DFT results

LaCu3O2(CO3) (space group C2/m) by r2SCAN+rVV10 => total magnetic moment per atom 0.00 μB/atom
Co3C2 (space group P4/mbm, tetragonal) by DFT (r2SCAN) => highest magnetic moment on any atom 1.88 μ_B, magnetization 1.33 T, modulus of the electron spin polarization P(E_F) 84 %, energy change from FM to the most stable non-FM ordering 38 meV per magnetic atom
Al2FeCu2LiO6 (space group R-3m, rhombohedral) by r2SCAN+U => compression modulus 159 GPa
TiPd6BaSe2S6 (space group R-3, rhombohedral) by DFT (r2SCAN) => ΔH_f -0.81 eV per atom
WNb2Al3La4K2O18 (space group P-3, trigonal) by hybrid DFT (HSE06) => highest magnetic moment on any atom 1.04 μ_B, magnetization 0.00 T
Zn2Lu2O5 (space group P21/c, monoclinic) by DFT (r2SCAN) => ΔH_f -2.80 eV per atom
ilmenite-type MgGeO3 (space group R-3) by DFT (r2SCAN) => high-frequency relative permittivity 3.38, frequency of the lowest-lying optic mode at the zone centre 204 cm-1, max. Gamma-point phonon frequency (incl. LO/TO splitting) 758 cm-1
Mn3VNb2(02-21) surface (space group R-3m, rhombohedral) by DFT (r2SCAN) => surface energy γ 2.43 J/m^2
SbAsSe3 (space group P31, trigonal) by r2SCAN+rVV10 => energy of exfoliation 17.5 meV/Å^2, monolayer ionization potential 5.79 eV, net magnetic moment per unit area of a freestanding monolayer 0 μB per nm², calculated smallest direct bandgap minus fundamental bandgap of an isolated layer 0.00 eV, calculated bulk-to-monolayer band-gap widening 1.74 eV
PtMn5As2 (space group P21/m, monoclinic) by r2SCAN+rVV10 => crystallographic density D_x 8.33 g/cm3, energy above the convex hull of competing phases 125 meV/atom, cohesion energy 4.04 eV per atom, density of states at the Fermi level 0.44 per eV per atom
RuZn3Se8 (space group R-3, rhombohedral) by DFT (r2SCAN) => ΔH_f -0.42 eV per atom
W7Si3 (space group I422, tetragonal) by DFT (r2SCAN) => total magnetic moment per atom 0.00 μB/atom
Tc3VTi6O20 (space group I41md, tetragonal) by hybrid DFT (HSE06) => average altermagnetic splitting ⟨ΔE⟩ from HSE06 0.075 eV
λ-Ta2O5 by r2SCAN+rVV10 => crystallographic density D_x 8.58 g/cm3, cohesion energy 7.52 eV per atom [expt.: Ta2O5 (phase not stated): density 8.2 g/cm³ (given as specific gravity), cohesive energy 7.16 eV per atom (atomization enthalpy at 298 K, from measured heats, thermochemical cycle)]
TiGaN (space group Cmcm, orthorhombic) by DFT (r2SCAN) => ΔH_f -1.23 eV per atom
GaFeB (space group Pmmm, orthorhombic) by DFT (r2SCAN) => crystallographic density D_x 6.70 g/cm3, energy above the convex hull of competing phases 98 meV/atom, cohesion energy 4.64 eV per atom, density of states at the Fermi level 0.30 per eV per atom